Simulation summary

formula; space group; system; functional; remark; result
Zr5N2; C2/c; (001) surface, ending in Zr over Zr and N; r2SCAN; -; mean in-plane tensile surface stress 0.9 N/m
Ni₄Ir₃; I4/mmm, tetragonal; (101) slab, outermost layer a half layer of Ni, subsurface a half layer of Ir, a half layer of Ni, Ir, Ni and Ni; r2SCAN; -; Δz of surface Ni (positive away from the slab center) -0.27 Å
Ti₃TaSe₈; R3̄m, rhombohedral; -; r2SCAN+rVV10; -; "single-layer thickness (outermost atoms, center to center) 3.12 Å; strain ε of the layer when freed from the bulk 0.0 %; basal spacing of the crystal 6.31 Å; shortest interlayer contact distance d_min 3.78 Å"
Cu₂MgSnTe₄; I4̄2m, tetragonal; (001) slab, outermost layer a half layer of Cu, subsurface 2 Te, from the bulk band edges; r2SCAN+rVV10; -; ionisation energy 4.78 eV
ordered Mg₀.₅Cd₀.₅Te; I4̄2d, tetragonal; missing Cd atom; HSE06; -; "(2+/0) thermodynamic transition level above the valence band edge 0.59 eV; (2+/0) thermodynamic transition level below the conduction band edge 1.86 eV; (0/−) thermodynamic transition level above the valence band edge 0.78 eV; (0/−) thermodynamic transition level below the conduction band edge 1.67 eV; (−/2−) thermodynamic transition level above the valence band edge 0.88 eV; (−/2−) thermodynamic transition level below the conduction band edge 1.57 eV"
B4 ZnO; -; Rh-for-Zn substitution; DD-RSH-CAM; -; emission bandwidth at room temperature for electron capture by a center of charge +1 0.77 eV
Sr₂Zr₇O₁₆; R3̄, rhombohedral; (011̄2) slab, outermost layer O, subsurface O, O, Zr and Sr, from the bulk band edges; HSE06; -; CBM depth below vacuum 2.26 eV
VMoO₅; P4/n, tetragonal; (101) slab, outermost layer a half layer of O, subsurface O, a half layer of O and Mo; r2SCAN+rVV10; -; local moment on the vanadium atoms nearest the surface 0.59 μ_B
NbRh; Pmma, orthorhombic; (001) slab, outermost layer Rh, subsurface Nb; r2SCAN; -; workfunction 4.65 eV
La2Rh2CuGe3; Amm2; (001) surface, ending in half a plane of La over Ge and 2 Rh; r2SCAN; -; workfunction 2.45 eV
LiNbO3-type ZnTiO₃; R3c, rhombohedral; Ti-on-Zn antisite; r2SCAN with HSE06 band edges; further charges may be stable; "(2+/+) thermodynamic transition level above the valence band edge 3.50 eV; (2+/+) thermodynamic transition level below the conduction band edge 1.07 eV"
cubic antiperovskite Ca₃SnO; -; Ca self-interstitial, under the most favorable growth conditions for the defect; r2SCAN with HSE06 band edges; further charges may be stable; midgap formation energy 5.26 eV